{"formula": "unmodified NiAl (110) surface", "case": "ordered monolayer of the phosphonic acid C18H39O3P (R-PO(OH)2 → RPO3H* + ½ H2, R = octadecyl), Γ = 4.33 molecules nm⁻², 1/cell", "xc": "rev-vdW-DF2", "remark": "not checked against measurements", "monolayer formation energy per molecule from the uncoated substrate and the vapor (negative values favorable) [eV]": -3.77, "area-normalized reaction energy with respect to the uncoated substrate and the vapor (negative values favorable) [eV/nm²]": -16.3, "substrate work function before coating [eV]": 4.96}
{"formula": "unmodified copper (110)", "case": "ordered monolayer of the thiol C12H26S (R-SH → RS* + ½ H2, R = dodecyl), Γ = 3.72 molecules nm⁻², 1/cell", "xc": "optB88-vdW on rev-vdW-DF2 geometries", "remark": "not checked against measurements; without the metal adatoms that real thiolates bind; a thicker slab binds a little more weakly", "monolayer formation energy per molecule from the uncoated substrate and the vapor (negative values favorable) [eV]": -2.69}
{"formula": "unmodified platinum (111)", "case": "ordered monolayer of the phosphonic acid C18H39O3P (R-PO(OH)2 → RPO3* + H2, R = octadecyl), Γ = 5 molecules nm⁻², 1/cell", "xc": "BEEF-vdW on rev-vdW-DF2 geometries", "remark": "not checked against measurements", "monolayer formation energy per molecule from the uncoated substrate and the vapor (negative values favorable) [eV]": -0.13, "substrate work function before coating [eV]": 5.92}
{"formula": "unmodified aluminum (111)", "case": "ordered monolayer of the phosphonic acid C12H24F3O3P (R-PO(OH)2 → RPO3H* + ½ H2, R = 12,12,12-trifluorododecyl), Γ = 3.63 molecules nm⁻², 1/cell", "xc": "r2SCAN+rVV10 on rev-vdW-DF2 geometries", "remark": "not checked against measurements; a thicker slab binds a little more weakly", "monolayer formation energy per molecule from the uncoated substrate and the vapor (negative values favorable) [eV]": -3.49}
{"formula": "bare tetragonal SrTiO3(001), TiO2-ended", "case": "ordered monolayer of the amine C12H27N (R-NH2 → RNH2*, R = dodecyl), Γ = 4.95 molecules nm⁻², 3/cell", "xc": "rev-vdW-DF2", "remark": "not checked against measurements", "monolayer formation energy per molecule from the uncoated substrate and the vapor (negative values favorable) [eV]": -1.97, "area-normalized reaction energy with respect to the uncoated substrate and the vapor (negative values favorable) [eV/nm²]": -9.7}
{"formula": "unmodified ruthenium (0001)", "case": "ordered monolayer of the phosphonic acid C18H39O3P (R-PO(OH)2 → RPO3H* + ½ H2, R = octadecyl), Γ = 3.97 molecules nm⁻², 1/cell", "xc": "optB88-vdW on rev-vdW-DF2 geometries", "remark": "not checked against measurements", "monolayer formation energy per molecule from the uncoated substrate and the vapor (negative values favorable) [eV]": -4.20}
{"formula": "unmodified RuAl (110) surface", "case": "ordered monolayer of the carboxylic acid C5H10O2 (R-COOH → RCOO* + ½ H2, R = butyl), Γ = 3.99 molecules nm⁻², 1/cell", "xc": "optB88-vdW on rev-vdW-DF2 geometries", "remark": "not checked against measurements; r2SCAN+rVV10's magnetism here may be an artefact", "monolayer formation energy per molecule from the uncoated substrate and the vapor (negative values favorable) [eV]": -1.78}
{"formula": "wurtzite ZnO, clean (10-10) surface", "case": "ordered monolayer of the phosphonic acid C6H7O3P (R-PO(OH)2 → RPO3H* + H*, R = phenyl, H* on a surface anion), Γ = 2.39 molecules nm⁻², 2/cell", "xc": "optB88-vdW on rev-vdW-DF2 geometries", "remark": "not checked against measurements; protons moved, so the layer isn't quite the equation's product", "monolayer formation energy per molecule from the uncoated substrate and the vapor (negative values favorable) [eV]": -3.80}
{"formula": "unmodified iridium (111)", "case": "ordered monolayer of the sulfonic acid C18H38O3S (R-SO3H → RSO3* + ½ H2, R = octadecyl), Γ = 3.93 molecules nm⁻², 1/cell", "xc": "BEEF-vdW on rev-vdW-DF2 geometries", "remark": "not checked against measurements; a thicker slab probably binds a little more strongly", "monolayer formation energy per molecule from the uncoated substrate and the vapor (negative values favorable) [eV]": -1.74}
{"formula": "bare SnO2(110) in the rutile structure", "case": "ordered monolayer of the carboxylic acid C12H22O2 (R-COOH → RCOO* + H*, R = undec-10-enyl, H* on a surface anion), Γ = 2.33 molecules nm⁻², 1/cell", "xc": "BEEF-vdW on rev-vdW-DF2 geometries", "remark": "not checked against measurements; sensitive to the slab's thickness", "monolayer formation energy per molecule from the uncoated substrate and the vapor (negative values favorable) [eV]": -2.88}
{"formula": "bare α-Al2O3(1-102)", "case": "ordered monolayer of the carboxylic acid C5H10O2 (R-COOH → RCOO* + H*, R = butyl, H* on a surface anion), 2.74 molecules per nm², 2 per cell", "xc": "r2SCAN+rVV10 on rev-vdW-DF2 geometries", "remark": "not checked against measurements", "monolayer formation energy per molecule from the uncoated substrate and the vapor (negative values favorable) [eV]": -3.46}
{"formula": "unmodified tantalum (110)", "case": "ordered monolayer of the carboxylic acid C13H10O2 (R-COOH → RCOO* + ½ H2, R = biphenyl-4-yl), Γ = 5.21 molecules nm⁻², 2/cell", "xc": "r2SCAN+rVV10 on rev-vdW-DF2 geometries", "remark": "not checked against measurements; a carboxylate has bent over, and binds through its carbon too", "monolayer formation energy per molecule from the uncoated substrate and the vapor (negative values favorable) [eV]": -3.81}
{"formula": "unmodified GaN (10-10) surface", "case": "ordered monolayer of the phosphonic acid C4H11O3P (R-PO(OH)2 → RPO3H* + H*, R = butyl, H* on a surface anion), Γ = 4.06 molecules nm⁻², 2/cell", "xc": "BEEF-vdW on rev-vdW-DF2 geometries", "remark": "not checked against measurements; protons moved, so the layer isn't quite the equation's product", "monolayer formation energy per molecule from the uncoated substrate and the vapor (negative values favorable) [eV]": -4.18}
{"formula": "hydroxylated monoclinic ZrO2 (-111) with a bridging OH coverage of 4.5 per nm²", "case": "ordered monolayer of the silanetriol C10H7F17O3Si (O-H* + R-Si(OH)3 → O-Si(OH)2R* + H2O, R = 1H,1H,2H,2H-perfluorodecyl), Γ = 2.25 molecules nm⁻², 1/cell", "xc": "r2SCAN+rVV10 on rev-vdW-DF2 geometries", "remark": "not checked against measurements; the silanes aren't cross-linked; protons moved, so the layer isn't quite the equation's product; includes a rearrangement of the surface", "monolayer formation energy per molecule from the uncoated substrate and the vapor (negative values favorable) [eV]": -2.43}
{"formula": "bare monoclinic WO3(001)", "case": "ordered monolayer of the carboxylic acid C12H25NO2 (R-COOH → RCOO* + H*, R = 11-aminoundecyl, H* on a surface anion), 1.84 molecules per nm², 1 per cell", "xc": "BEEF-vdW on rev-vdW-DF2 geometries", "remark": "not checked against measurements; protons moved, so the layer isn't quite the equation's product", "monolayer formation energy per molecule from the uncoated substrate and the vapor (negative values favorable) [eV]": -1.58}
{"formula": "bare TiO2(110) in the rutile structure", "case": "ordered monolayer of the carboxylic acid C5H10O2 (R-COOH → RCOO* + H*, R = butyl, H* on a surface anion), Γ = 5.23 molecules nm⁻², 2/cell", "xc": "BEEF-vdW on rev-vdW-DF2 geometries", "remark": "not checked against measurements; sensitive to the slab's thickness; not every molecule is bonded to the surface; protons moved, so the layer isn't quite the equation's product", "monolayer formation energy per molecule from the uncoated substrate and the vapor (negative values favorable) [eV]": -1.18}